Simulation summary

According to r²SCAN, SrMg2MoN4 in Pmn21 has an rms atomic displacement of strontium per Cartesian direction at 0 K of 0.042 Å, an rms atomic displacement of magnesium per Cartesian direction at 0 K of 0.052 Å, an rms atomic displacement of molybdenum per Cartesian direction at 0 K of 0.031 Å and an rms atomic displacement of nitrogen per Cartesian direction at 0 K of 0.056 Å.
According to r²SCAN, BaPtV2O8 in P-3 has an rms atomic displacement of barium per Cartesian direction at 0 K of 0.042 Å, an rms atomic displacement of platinum per Cartesian direction at 0 K of 0.028 Å, an rms atomic displacement of vanadium per Cartesian direction at 0 K of 0.038 Å and an rms atomic displacement of oxygen per Cartesian direction at 0 K of 0.061 Å.
According to r²SCAN+rVV10, tetragonal MgCdZn2Se4 in I-42m has an rms atomic displacement of magnesium per Cartesian direction at 0 K of 0.060 Å, an rms atomic displacement of cadmium per Cartesian direction at 0 K of 0.046 Å, an rms atomic displacement of zinc per Cartesian direction at 0 K of 0.050 Å and an rms atomic displacement of selenium per Cartesian direction at 0 K of 0.044 Å.
At the r²SCAN+rVV10 level, TlScTe2 in R-3m shows an rms atomic displacement of thallium per Cartesian direction at 0 K of 0.045 Å, an rms atomic displacement of scandium per Cartesian direction at 0 K of 0.051 Å and an rms atomic displacement of tellurium per Cartesian direction at 0 K of 0.040 Å.
At the r²SCAN level, tetragonal CaCuO2 in P4/mmm shows an rms atomic displacement of calcium per Cartesian direction at 0 K of 0.047 Å, an rms atomic displacement of copper per Cartesian direction at 0 K of 0.039 Å and an rms atomic displacement of oxygen per Cartesian direction at 0 K of 0.060 Å.
According to r²SCAN, monoclinic K3GdV2O8 in P2_1/m has an rms atomic displacement of potassium per Cartesian direction at 0 K of 0.063 Å, an rms atomic displacement of gadolinium per Cartesian direction at 0 K of 0.035 Å, an rms atomic displacement of vanadium per Cartesian direction at 0 K of 0.040 Å and an rms atomic displacement of oxygen per Cartesian direction at 0 K of 0.069 Å.
According to r²SCAN+rVV10, rhombohedral AcSI in R-3m has an rms atomic displacement of actinium per Cartesian direction at 0 K of 0.034 Å, an rms atomic displacement of sulfur per Cartesian direction at 0 K of 0.052 Å and an rms atomic displacement of iodine per Cartesian direction at 0 K of 0.046 Å.
At the r²SCAN level, hexagonal NdZn5 in P6/mmm shows an rms atomic displacement of neodymium per Cartesian direction at 0 K of 0.037 Å and an rms atomic displacement of zinc per Cartesian direction at 0 K of 0.047 Å.